Calculations on a (001)-oriented KGdGeS4 surface [P21, no. 4] (K-terminated, with S beneath) with r2SCAN+rVV10 yield a theoretical E_g(surface) of 2.72 eV.
With r2SCAN+rVV10, we obtain for a (0001)-oriented α-magnesium antimonide surface (terminated by half a plane of Mg, with Sb beneath) a theoretical E_g(surface) of 0.56 eV.
Calculations on a (110)-oriented C6H5Br3Se surface [C2/c, no. 15] (H-terminated, with H2Br2 beneath) with r2SCAN+rVV10 yield a theoretical E_g(surface) of 1.69 eV.
With r2SCAN meta-GGA, we obtain for the (100) surface of CaMgSi [Pnma] (ending in Ca over Mg) a theoretical E_g(surface) of 0.16 eV.
With r2SCAN meta-GGA, we obtain for the (100) surface of LiTiO(PO4) [Pnma] (ending in O over O, Ti, O2P and O) a theoretical E_g(surface) of 2.04 eV.
Calculations on a (210)-oriented calcium oxide surface (CaO-terminated, with CaO beneath) with r2SCAN meta-GGA yield a theoretical E_g(surface) of 3.35 eV.
With r2SCAN+rVV10, we obtain for the (0001) surface of BiSb3Te6 [R-3m] (ending in 4 Te over BiSb3) a theoretical E_g(surface) of 0.37 eV.
With r2SCAN+U, we obtain for the (130) surface of calcium iron oxide CaFe3O5 [Cmcm, no. 63] (CaO-terminated, with 2 O beneath) a theoretical E_g(surface) of 1.51 eV.
Calculations on the (100) surface of Gd2OSe2 [Pnma] (ending in Se over Gd) with r2SCAN meta-GGA yield a theoretical E_g(surface) of 1.98 eV.
With r2SCAN meta-GGA, we obtain for a (100)-oriented La3NS3 surface [Pnma, no. 62] (LaS-terminated, with S beneath) a theoretical E_g(surface) of 1.66 eV.
With r2SCAN meta-GGA, we obtain for the (11-26) surface of LiTaF6 [R-3] (ending in F over 2 F) a theoretical E_g(surface) of 6.64 eV.
Calculations on a (001)-oriented Cs2KRh(CN)6 surface [P21/c, no. 14] (N-terminated, with half a plane of Cs and C beneath) with r2SCAN meta-GGA yield a theoretical E_g(surface) of 5.62 eV.
With r2SCAN meta-GGA, we obtain for a (10-1)-oriented potassium selenate tellurate surface [C2/c, no. 15] (K-terminated, with H beneath) a theoretical E_g(surface) of 4.32 eV.
With r2SCAN+rVV10, we obtain for a (100)-oriented tetraindium triselenide surface [Pnnm, no. 58] (In-terminated, with In and InSe beneath) a theoretical E_g(surface) of 0.41 eV.
With r2SCAN meta-GGA, we obtain for the (010) surface of HgZn3S4 [Pmn21] (ending in HgZnS over S) a theoretical E_g(surface) of 1.75 eV.
With r2SCAN meta-GGA, we obtain for a (110)-oriented Cu2SiS3 surface [Cmc21, no. 36] (CuSiS2-terminated, with Cu2S2 beneath) a theoretical E_g(surface) of 1.42 eV.
With r2SCAN meta-GGA, we obtain for the (10-1) surface of GdTa3O9 [P21/m] (ending in Gd over 2 O) a theoretical E_g(surface) of 3.40 eV.
Calculations on the (101) surface of potassium titanium fluoride K2TiF5 [Pnma, no. 62] (terminated by 2 K, with KF2 beneath) with r2SCAN+U yield a theoretical E_g(surface) of 1.97 eV.
Calculations on a (110)-oriented chromium tetrafluoride surface [C2/c, no. 15] (F-terminated, with F, F, F, F and F beneath) with r2SCAN+U+rVV10 yield a theoretical E_g(surface) of 1.32 eV.
With r2SCAN meta-GGA, we obtain for a (20-1)-oriented Ba2Ag(PO4)2 surface [C2/m, no. 12] (Ba-terminated, with O beneath) a theoretical E_g(surface) of 0.82 eV.
With r2SCAN meta-GGA, we obtain for the (110) surface of ZrSi2O6 [C2/c] (ending in O over ZrO) a theoretical E_g(surface) of 5.26 eV.
With r2SCAN meta-GGA, we obtain for a (130)-oriented SrYCuSe2S surface [Cmcm, no. 63] (Cu-terminated, with SrS beneath) a theoretical E_g(surface) of 1.36 eV.
With r2SCAN+rVV10, we obtain for the (001) surface of bismuth copper oxide BiCuO2 [P21/m, no. 11] (O-terminated, with Bi beneath) a theoretical E_g(surface) of 0.98 eV.
Calculations on the (010) surface of Ga2Te3 [Cc] (ending in GaTe2 over Te) with r2SCAN+rVV10 yield a theoretical E_g(surface) of 0.71 eV.
Calculations on a (010)-oriented triclinic nickel metavanadate surface (terminated by 3 O, with V beneath) with r2SCAN+U yield a theoretical E_g(surface) of 2.12 eV.
With r2SCAN+rVV10, we obtain for a (100)-oriented Cd2ZnSe2S surface [Cmc21, no. 36] (CdSe-terminated, with ZnS beneath) a theoretical E_g(surface) of 1.47 eV.
Calculations on the (001) surface of lanthanum sulfide La10S19 [P42/n, no. 86] (terminated by 2 S, with S beneath) with r2SCAN meta-GGA yield a theoretical E_g(surface) of 0.98 eV.
With r2SCAN+U, we obtain for a (121)-oriented lanthanum chromite surface [Pnma, no. 62] (terminated by 4 O, with O beneath) a theoretical E_g(surface) of 2.20 eV.
Calculations on the (11-20) surface of aluminum tungsten oxide Al2WO6 [P-31m, no. 162] (terminated by 3 O, with Al2W beneath) with r2SCAN meta-GGA yield a theoretical E_g(surface) of 2.43 eV.
With r2SCAN meta-GGA, we obtain for the (001) surface of CdGeN2 [I-42d] (ending in half a plane of N over CdGe) a theoretical E_g(surface) of 0.48 eV.
With r2SCAN meta-GGA, we obtain for a (100)-oriented cubic zinc sulfide surface (terminated by half a plane of Zn, with S beneath) a theoretical E_g(surface) of 2.70 eV.
With r2SCAN meta-GGA, we obtain for the (010) surface of strontium calcium copper oxide Sr3CaCu4O8 [Pmmm, no. 47] (terminated by half a plane of Cu4O4, with Sr3CaO4 beneath) a theoretical E_g(surface) of 0.00 eV.